{"compound": "PbO", "space_group": "P4/nmm, No. 129", "method": "HSE06", "enthalpy of formation [eV per atom]": -1.05, "experiment": "formation enthalpy = -52.4 kcal/mol (red, 298 K)"}